Relaxed structures from a DFT study of these cases:
- the sublimation Al2(C7H17N2O)2(Me)4(s) → Al2(C7H17N2O)2(Me)4(g) (C7H17N2O has SMILES CN(C)CC([O-])CN(C)C); molecular crystal, hypothetical packing copied from the In analogue, an ordered model of a disordered crystal
- the sublimation 1/2 Al2(C7H17N2O)2(Me)4(s) → AlC9H23N2O(g) (C7H17N2O has SMILES CN(C)CC([O-])CN(C)C); molecular crystal, hypothetical packing copied from the In analogue, an ordered model of a disordered crystal
- gaseous Al2(C7H17N2O)2(Me)4 in the saturated vapor over solid Al2(C7H17N2O)2(Me)4 (C7H17N2O has SMILES CN(C)CC([O-])CN(C)C); molecular crystal, hypothetical packing copied from the In analogue, an ordered model of a disordered crystal
- gaseous AlC9H23N2O in the saturated vapor over solid Al2(C7H17N2O)2(Me)4 (C7H17N2O has SMILES CN(C)CC([O-])CN(C)C); molecular crystal, hypothetical packing copied from the In analogue, an ordered model of a disordered crystal
- gaseous Al2(C7H17N2O)2(Me)4 (C7H17N2O has SMILES CN(C)CC([O-])CN(C)C); hypothetical packing copied from the In analogue, an ordered model of a disordered crystal
- gaseous AlC9H23N2O, the monomer of Al2(C7H17N2O)2(Me)4 (C7H17N2O has SMILES CN(C)CC([O-])CN(C)C); hypothetical packing copied from the In analogue, an ordered model of a disordered crystal

They can include metastable forms, forms that only their symmetry keeps from distorting, and reference structures, such as a clean host or a free molecule. Many lattices were held, and may come from another functional.

A free molecule (1 Al, 9 C, 23 H, 2 N and 1 O atoms), relaxed in rev-vdW-DF2:
36
pbc="F F F"
H -2.833 2.326 0.387
H -1.109 2.163 0.85
H -1.652 3.595 -0.084
H -2.275 1.589 -3.133
H -2.261 3.271 -2.504
H -3.469 2.093 -1.908
H 2.684 -2.516 0.311
H 2.816 -0.914 -0.46
H 2.308 -2.334 -1.439
H 0.102 -3.368 -0.994
H -0.965 -2.624 0.246
H 0.519 -3.486 0.746
H -1.188 -1.644 2.851
H -1.874 -0.573 1.603
H -1.287 0.097 3.127
H 3.263 -0.59 2.264
H 2.307 -1.862 3.061
H 2.264 -0.209 3.673
H -0.074 1.602 -2.649
H 0.303 2.82 -1.404
H -0.865 -0.615 -0.896
H 0.399 -1.001 -2.116
H 1.767 0.876 -1.35
O 0.902 1.015 0.523
N -1.537 1.752 -1.166
N 0.834 -1.574 -0.097
Al 0.736 -0.384 1.604
C -1.795 2.498 0.064
C -2.423 2.201 -2.231
C 2.246 -1.852 -0.446
C 0.076 -2.839 -0.025
C -1.071 -0.664 2.356
C 2.293 -0.804 2.743
C -0.132 1.808 -1.566
C 0.221 -0.639 -1.084
C 0.77 0.783 -0.858
